Q: What does r2SCAN+rVV10 give for tricarbonyl(trimethylenemethane)ruthenium adsorbed on a full inhibitor layer of 3-hexyne (bound by hexyne → C6H9* + H*; 2.6 per nm²), less one molecule per cell, on pristine C54-TiSi2(001) (A = 1.57 nm² per cell) (remark: the slab has a lower form)?
A: The shortest adsorbate–surface O–Ti distance (O of the adsorbate, Ti of the surface) is 2.31 Å, the precursor Ru height above the top non-hydrogen atom of the undisturbed layer is 0.8 Å and the Bader charge of the adsorbate is -0.15 e.

Q: What does r2SCAN+rVV10 give for methanesulfonic acid adsorbed on pristine TiN(100) (A = 1.16 nm² per cell)?
A: The shortest adsorbate–surface O–Ti distance (O of the adsorbate, Ti of the surface) is 2.34 Å and the Bader charge of the adsorbate is -0.06 e.